First-principles data

compound & space group & system & theory & result \\
\hline
MnZnSe$_2$ & P$\bar{3}$m1, No. 164 & (10$\bar{1}$0)-oriented surface, 13.0 Å thick film & DFT (PBEsol) & density of states within about 0.2 eV of the Fermi level 0.317 states/eV per atom; spin polarisation near the Fermi level 1.27 %; largest spin moment on one atom 4.060 μB \\
SnSTe & P3m1, No. 156 & freestanding sheet, 4 monolayers & PBE+D3(BJ) & density of states within about 0.2 eV of the Fermi level 0.331 states/eV per atom \\
AuCdSn$_2$ & P$\bar{3}$m1, No. 164 & (10$\bar{1}$0)-oriented surface, 11.7 Å thick film & DFT (PBE) & density of states within about 0.2 eV of the Fermi level 0.380 states/eV per atom \\
Ca2N & - & (11-20) film, about 9 Å thick, with Sr for the outermost Ca & DFT (PBEsol) & density of states within about 0.2 eV of the Fermi level 0.402 states/eV per atom \\
Ti$_2$PBr & P$\bar{6}$m2, No. 187 & (11$\bar{2}$0)-oriented surface, 5.1 Å thick film & DFT (PBE) & density of states within about 0.2 eV of the Fermi level 0.975 states/eV per atom \\
AuSn2 & Pbca & (100) surface, 3.5 Å film & DFT (r2SCAN) & density of states within about 0.2 eV of the Fermi level 0.420 states/eV per atom \\
TiWNi$_4$ & C2/m, No. 12 & (100)-oriented surface, 11.7 Å thick film & WC & density of states within about 0.2 eV of the Fermi level 0.944 states/eV per atom \\
TiAs & P6$_3$/mmc, No. 194 & - & DFT (PBE) & density of states within about 0.2 eV of the Fermi level 0.471 states/eV per atom \\
SrAlGe & P-6m2 & (11-20) surface, 6.5 Å film & DFT (r2SCAN) & density of states within about 0.2 eV of the Fermi level 0.349 states/eV per atom \\
ordered Hf$_{0.5}$Ti$_{0.5}$N & P4/mmm, No. 123 & - & DFT (PBE) & density of states within about 0.2 eV of the Fermi level 0.416 states/eV per atom; mean Fermi velocity 7.279 10⁵ m/s \\
Li$_3$InGa & - & (11$\bar{2}$0)-oriented slab, thickness ≈ 9 Å, Hg substituted for the outermost In & RPBE & density of states within about 0.2 eV of the Fermi level 0.373 states/eV per atom \\
ordered CoGa$_{0.5}$Al$_{0.5}$ & P4/mmm, No. 123 & - & revPBE & density of states within about 0.2 eV of the Fermi level 0.502 states/eV per atom; mean Fermi velocity 2.559 10⁵ m/s \\
MnP-type PdSi & Pnma & (100) surface, 5.6 Å film & DFT (PBEsol) & density of states within about 0.2 eV of the Fermi level 0.474 states/eV per atom \\
δ-WN & - & (11$\bar{2}$0)-oriented surface, 8.5 Å thick film & DFT (PBEsol) & density of states within about 0.2 eV of the Fermi level 0.534 states/eV per atom \\
WC-type MoN & - & - & PW91 & density of states within about 0.2 eV of the Fermi level 0.561 states/eV per atom; mean Fermi velocity 6.127 10⁵ m/s \\
RuIr & Pmmn, No. 59 & (001)-oriented surface, 19.0 Å thick film & rev-vdW-DF2 & density of states within about 0.2 eV of the Fermi level 1.201 states/eV per atom \\